Computed values

Task: estimate the DFT-r2SCAN result for interstitial Mg in PtSi64 (#166).
Answer: insertion voltage for a single Mg atom -0.78 V, effective volume of one added magnesium atom 6.8 Å^3 and ΔM_tot of the cell on adding one Mg atom 0.00 μ_B